Simulation summary

[rev-vdW-DF2//r2SCAN+rVV10] bulk ZrF4 (C2/c), etch reaction ZrF4(s) + 3 H2O(g) → ZrF(OH)3(g) + 3 HF(g) (remark: only r2SCAN+rVV10 has a lab check's verdict): overall reaction energy per atom removed = 3.54 eV
[rev-vdW-DF2//r2SCAN+rVV10] m-HfO2(-111) fluorinated to 18.3 F per nm², reaction Hf* + 4 F* + 2 HCl(g) → Hf vacancy + HfF2Cl2(g) + 2 HF(g) at a top Hf atom (originally bonded to 6 F; already out on the surface, 6.3 Å from its lattice site), 1.31 nm² supercell with the surface rebuilt (remark: r2SCAN+rVV10 missed its lab check on which materials etch; the surface has many rebuilt forms, and lower ones may exist; the surface is metastable, as it has a lower form): overall reaction energy per atom removed = 2.43 eV
[r2SCAN+rVV10] six-coordinated surface site of ScF3(100), reaction Sc* + 3 F* + HCOOH(g) → Sc vacancy + ScF2(HCOO)(g) + HF(g) at a top Sc atom (originally bonded to 6 F), lateral cell area of 1.62 nm² (remark: this method missed its lab check on which materials etch; includes a rearrangement of the surface; the vacancy's form may be peculiar to r2SCAN+rVV10): overall reaction energy per atom removed = 4.19 eV
[HSE06-D3(BJ)//r2SCAN+rVV10] (-111) HfF4 surface, reaction Hf* + 4 F* + 2 Zn(C2H5)2(g) → Hf vacancy + HfF2(C2H5)2(g) + 2 ZnF(C2H5)(g) at a top Hf atom (originally bonded to 6 F), lateral cell area of 1.78 nm² (remark: r2SCAN+rVV10 missed its lab check on which materials etch): overall reaction energy per atom removed = 4.98 eV
[rev-vdW-DF2//r2SCAN+rVV10] surface-fluorinated bixbyite In2O3(111) (F coverage: 3.4 atoms/nm²), reaction In* + 3 F* + 2 Si(CH3)3(OCH3)(g) → In vacancy + InF(OCH3)2(g) + 2 SiF(CH3)3(g) at a top In atom (originally bonded to 3 O and 3 F), lateral cell area of 1.78 nm² (remark: r2SCAN+rVV10 missed its lab check on which materials etch): overall reaction energy per atom removed = 5.06 eV
[rev-vdW-DF2//r2SCAN+rVV10] MnCl2 bulk phase (R-3m), etch reaction MnCl2(s) + 2 PEt3(g) → MnCl2(PEt3)2(g) (remark: only r2SCAN+rVV10 has a lab check's verdict): overall reaction energy per atom removed = -0.38 eV
[rev-vdW-DF2//r2SCAN+rVV10] (111) CdF2 surface, reaction Cd* + 2 F* + HI(g) → Cd vacancy + CdFI(g) + HF(g) at a top Cd atom (originally bonded to 7 F), lateral cell area of 1.50 nm² (remark: r2SCAN+rVV10 missed its lab check on which materials etch): overall reaction energy per atom removed = 2.58 eV
[rev-vdW-DF2//r2SCAN+rVV10] AlF3 bulk phase (R-3c), etch reaction AlF3(s) + 2 H2O(g) → AlF(OH)2(g) + 2 HF(g) (remark: only r2SCAN+rVV10 has a lab check's verdict): overall reaction energy per atom removed = 3.74 eV
[rev-vdW-DF2//r2SCAN+rVV10] bulk BaF2 (Fm-3m), etch reaction BaF2(s) + PMe3(g) → BaF2(PMe3)(g) (remark: only r2SCAN+rVV10 has a lab check's verdict): overall reaction energy per atom removed = 3.11 eV
[ωB97M-V//r2SCAN+rVV10] GaF3 bulk phase (R-3c), etch reaction GaF3(s) + 2 HBr(g) → GaFBr2(g) + 2 HF(g) (remark: only r2SCAN+rVV10 has a lab check's verdict): overall reaction energy per atom removed = 1.66 eV
[ωB97M-V//r2SCAN+rVV10] fluorinated rutile SnO2 (110) facet with 9.3 × 10¹⁴ F atoms/cm², reaction Sn* + 4 F* + 4 Htfac(g) → Sn vacancy + Sn(tfac)4(g) + 4 HF(g) (tfac = trifluoroacetylacetonate) at a top Sn atom (originally bonded to 5 O and 1 F), lateral cell area of 1.29 nm² (remark: r2SCAN+rVV10 missed its lab check on which materials etch; sensitive to the slab's thickness; the last uptake includes an O atom's return to its site): overall reaction energy per atom removed = 5.69 eV
[RPBE//r2SCAN+rVV10] fluorinated anatase TiO2(101), with 10.3 F per nm², reaction Ti* + 4 F* + NH3(g) → Ti vacancy + TiF4(NH3)(g) at a top Ti atom (originally bonded to 4 O and 2 F), lateral cell area of 1.16 nm² (remark: not checked against measurements): overall reaction energy per atom removed = 0.67 eV